{"formula": "Cs3K3HgCl8", "sg": "R-3m", "xc": "r2SCAN+rVV10", "formation energy per atom [eV per atom]": -1.99}
{"formula": "C4H11ClSi", "sg": "Pna21", "xc": "r2SCAN+rVV10", "formation energy per atom [eV per atom]": -0.25}
{"formula": "Lu5Pt3", "sg": "P6_3/mcm", "xc": "r²SCAN", "formation energy per atom [eV per atom]": -1.11}
{"formula": "Pt2Cu2Au3", "sg": "P-1", "xc": "r²SCAN", "formation energy per atom [eV per atom]": -0.03}
{"formula": "Ba2PbB6O12", "sg": "R-3", "xc": "r²SCAN", "formation energy per atom [eV per atom]": -2.68}
{"formula": "LiBiIn2Cl6", "sg": "P21/c", "xc": "r2SCAN+rVV10", "formation energy per atom [eV per atom]": -1.31}
{"formula": "Y2FeRh5B2", "sg": "P4/mbm", "xc": "r²SCAN", "formation energy per atom [eV per atom]": -0.71}
{"formula": "cupric iodate", "sg": "P2_1/m", "xc": "r2SCAN+rVV10", "formation energy per atom [eV per atom]": -0.46, "expt.": "Cu(IO3)2 (phase not stated): formation enthalpy = -389.5 kJ/mol, or -0.4485 eV/atom (298 K)"}
{"formula": "NaAgZrS3", "sg": "P2_1/m", "xc": "r²SCAN", "formation energy per atom [eV per atom]": -1.32}
{"formula": "Y3Mg2Ir3Zn", "sg": "Amm2", "xc": "r²SCAN", "formation energy per atom [eV per atom]": -0.72}
{"formula": "Bi5Se5S2", "sg": "C2/m", "xc": "r2SCAN+rVV10", "formation energy per atom [eV per atom]": -0.37}
{"formula": "Ba2InSbP", "sg": "P2_1/m", "xc": "r2SCAN+rVV10", "formation energy per atom [eV per atom]": -0.99}
{"formula": "potassium hexafluorobismuthate(V)", "sg": "P4_2/mcm", "xc": "r²SCAN", "formation energy per atom [eV per atom]": -2.38}
{"formula": "CoSbTe3", "sg": "Pnma", "xc": "r2SCAN+rVV10", "formation energy per atom [eV per atom]": -0.10}
{"formula": "CsYCrCl6", "sg": "C2", "xc": "r2SCAN+U+rVV10", "formation energy per atom [eV per atom]": -2.13}
{"formula": "KNbOBr2Cl2", "sg": "C2", "xc": "r2SCAN+rVV10", "formation energy per atom [eV per atom]": -1.90}
{"formula": "C12H23N2P", "sg": "Cmc21", "xc": "r2SCAN+rVV10", "formation energy per atom [eV per atom]": -0.12}
{"formula": "NbWMo2", "sg": "Fm-3m", "xc": "r²SCAN", "formation energy per atom [eV per atom]": -0.11}
{"formula": "K3Ag2CeBr9", "sg": "P-3m1", "xc": "r2SCAN+rVV10", "formation energy per atom [eV per atom]": -1.46}
{"formula": "K5AgP2", "sg": "P63/mmc", "xc": "r2SCAN+rVV10", "formation energy per atom [eV per atom]": -0.40}
{"formula": "FeCm2SbO7", "sg": "Imma", "xc": "r2SCAN+U", "formation energy per atom [eV per atom]": -2.64}
{"formula": "Zr2RhIn", "sg": "P4/mmm", "xc": "r²SCAN", "formation energy per atom [eV per atom]": -0.57}
{"formula": "tricobalt boride", "sg": "I-4", "xc": "r²SCAN", "formation energy per atom [eV per atom]": -0.10}
{"formula": "ordered Mg0.5Zn0.5Mn2S4", "sg": "C2/m", "xc": "r²SCAN", "formation energy per atom [eV per atom]": -0.95}
{"formula": "BaMgZn2Ge2", "sg": "P-3m1", "xc": "r²SCAN", "formation energy per atom [eV per atom]": -0.39}
{"formula": "Ti4Ru", "sg": "R-3m", "xc": "r²SCAN", "formation energy per atom [eV per atom]": -0.35}
{"formula": "Np2OBr8", "sg": "Immm", "xc": "r2SCAN+rVV10", "formation energy per atom [eV per atom]": -1.49}
{"formula": "MnZnAl2", "sg": "I4/mmm", "xc": "r²SCAN", "formation energy per atom [eV per atom]": -0.21}
{"formula": "Hf5Zr2Co2Pd", "sg": "P4/mbm", "xc": "r²SCAN", "formation energy per atom [eV per atom]": -0.29}
{"formula": "CrBrCl", "sg": "Cm", "xc": "r2SCAN+U+rVV10", "formation energy per atom [eV per atom]": -1.15}
{"formula": "HgHI", "sg": "C2", "xc": "r2SCAN+rVV10", "formation energy per atom [eV per atom]": -0.16}
{"formula": "Pt5B2", "sg": "C2/c", "xc": "r²SCAN", "formation energy per atom [eV per atom]": -0.22}